DFT results

Crystal	Space group	Case	Functional	Average in-plane stress (tensile positive) [GPa]
GaLuO$_{3}$	P6$_{3}$/mmc, No. 194	(11$\bar{2}$0)-plane biaxial strain: -0.8%	DFT-PBE	-2.110
GeSi$_{5}$N$_{8}$	Pm, No. 6	(001)-plane biaxial strain: +2%	DFT (r2SCAN)	9.171